Calculated properties

LDA (CP2K, on a learned potential's structure) run on Σ11(113) GB in Cu with interstitial S at site 1 finished: specific resistance = 0.943 fΩ m²
LDA (CP2K, unrelaxed, basis: double-ζ polarised, f shell: True, grid ry: 600, mesh ang: 40, reach ang: 12, transmission mesh ang: 220) run on a (10-11) grain boundary in Ru finished: specific resistance = 0.288 fΩ m²
r2SCAN (CP2K, on a learned potential's structure, mesh ang: 28, transmission mesh ang: 130) run on Σ5(310) GB in W with interstitial F at site 2 finished: specific resistance = 1.525 fΩ m²
r2SCAN (CP2K, on a learned potential's structure, mesh ang: 28, transmission mesh ang: 130) run on C-doped Ru (213̄0) GB (substitutional, loose site) finished: specific resistance = 0.982 fΩ m²
r2SCAN (CP2K, on a learned potential's structure, mesh ang: 28, transmission mesh ang: 130) run on a Σ5(210) grain boundary in Cu, second form, with C in hole 1 and O in hole 2 and O in hole 3 and C for its roomy atom finished: specific resistance = 1.981 fΩ m²
r2SCAN (our DFT code, on a learned potential's structure) run on a Σ3(111) grain boundary in W with Cl in hole 2 finished: specific resistance = 2.046 fΩ m²
LDA (CP2K, on a learned potential's structure) run on a Σ11(113) grain boundary in Mo with O in hole 1 finished: specific resistance = 0.982 fΩ m²
r2SCAN (CP2K, on a learned potential's structure, transmission mesh ang: 130) run on Σ5(310) GB in Mo with interstitial C at site 1 finished: specific resistance = 1.653 fΩ m²